amorphous 1:4:1 indium-gallium-zinc oxide, O vacancy with one H 2.2 Å away (charge 0; as H on metal; the missing O was bonded to 3 Ga; the metals nearest to the vacant site are Ga at 1.6 Å, Ga at 1.7 Å, Ga at 2.4 Å, Ga at 3.7 Å and Ga at 3.7 Å) by HSE06 on r²SCAN geometries (remark: not checked against measurements; a learned potential made the glass; this form is never the stable one in HSE06) => standard deviation of the whole ESR pattern from In, Ga and H hyperfine splittings 67.6 mT, standard deviation of the whole ESR pattern from In, Ga and H hyperfine splittings (without the nucleus that adds most) 13.3 mT, participation ratio of the spin (as a share of a cell of about 170 atoms) 0.029
low-density non-crystalline InGaZnO4 (mass density 5.53 g/cm³), O vacancy holding one H (charge 0; as H on metal; the missing O was bonded to 4 In; nearest metals In at 2.2 Å, In at 2.3 Å, In at 2.6 Å, In at 2.7 Å and Ga at 3.6 Å) by r2SCAN (remark: not checked against measurements; a learned potential made the glass; this form is never the stable one in HSE06) => standard deviation of the whole ESR pattern from In, Ga and H hyperfine splittings 655.3 mT, standard deviation of the whole ESR pattern from In, Ga and H hyperfine splittings (without the nucleus that adds most) 32.9 mT, participation ratio of the spin (as a share of a cell of about 170 atoms) 0.026
amorphous 5:1:3 indium-gallium-zinc oxide, O vacancy holding one H (charge 0; as H on metal; the missing O was bonded to 1 Ga and 2 Zn; nearest metals Zn at 1.6 Å, Zn at 2.0 Å, Ga at 2.3 Å, In at 3.1 Å and Ga at 3.4 Å) by r2SCAN (remark: not checked against measurements; a learned potential made the glass; it may ionize in a larger cell; this form is never the stable one in HSE06) => standard deviation of the whole ESR pattern from In, Ga and H hyperfine splittings 66.9 mT, standard deviation of the whole ESR pattern from In, Ga and H hyperfine splittings (without the nucleus that adds most) 43.9 mT, participation ratio of the spin (as a share of a cell of about 170 atoms) 0.064
amorphous In-Zn oxide (In:Zn = 1:1), O vacancy holding one H (charge 0; as H on metal; the missing O was bonded to 3 In; nearest metals In at 2.0 Å, In at 2.3 Å, Zn at 2.8 Å, In at 2.8 Å and Zn at 3.2 Å) by r2SCAN (remark: not checked against measurements; a learned potential made the glass; it may ionize in a larger cell; this form is never the stable one in HSE06) => standard deviation of the whole ESR pattern from In, Ga and H hyperfine splittings 297.1 mT, standard deviation of the whole ESR pattern from In, Ga and H hyperfine splittings (without the nucleus that adds most) 16.0 mT, participation ratio of the spin (as a share of a cell of about 160 atoms) 0.055
amorphous 1:3:6 indium-gallium-zinc oxide, O vacancy holding one H (charge 0; as H on metal; the missing O was bonded to 3 In and 1 Zn; nearest metals Zn at 2.3 Å, In at 2.3 Å, In at 2.3 Å, In at 2.6 Å and In at 3.0 Å) by LAK on r²SCAN geometries (remark: not checked against measurements; a learned potential made the glass; it may ionize in a larger cell; this form is never the stable one in HSE06) => standard deviation of the whole ESR pattern from In, Ga and H hyperfine splittings 511.4 mT, standard deviation of the whole ESR pattern from In, Ga and H hyperfine splittings (without the nucleus that adds most) 39.7 mT, participation ratio of the spin (as a share of a cell of about 150 atoms) 0.062
amorphous In-Ga oxide (In:Ga = 2:1), O vacancy holding one H (charge 0; with one electron trapped on metals) by HSE06 on r²SCAN geometries (remark: not checked against measurements; a learned potential made the glass; such forms are almost never the stable ones; most sites may ionize in a larger cell; some sites aren't minima in HSE06; some sites have a separate and much higher structure than the next lower charge's) => standard deviation of the whole ESR pattern from In, Ga and H hyperfine splittings (mean over 6 sites) 394.5 mT, standard deviation of the whole ESR pattern from In, Ga and H hyperfine splittings (lowest of 6 sites) 95.1 mT, standard deviation of the whole ESR pattern from In, Ga and H hyperfine splittings (highest of 6 sites) 569.2 mT, scatter (1σ) of the standard deviation of the whole ESR pattern from In, Ga and H hyperfine splittings (over 6 sites) 172.3 mT
amorphous 2:1:1 indium-gallium-zinc oxide, O vacancy holding one H (charge 0; as H on metal; the missing O was bonded to 1 In, 1 Ga and 1 Zn; nearest metals Ga at 1.7 Å, Zn at 1.9 Å, In at 2.5 Å, In at 3.7 Å and In at 3.9 Å) by HSE06 on r²SCAN geometries (remark: not checked against measurements; a learned potential made the glass; it may ionize in a larger cell; this form is never the stable one in HSE06) => standard deviation of the whole ESR pattern from In, Ga and H hyperfine splittings 795.2 mT, standard deviation of the whole ESR pattern from In, Ga and H hyperfine splittings (without the nucleus that adds most) 22.9 mT, participation ratio of the spin (as a share of a cell of about 170 atoms) 0.020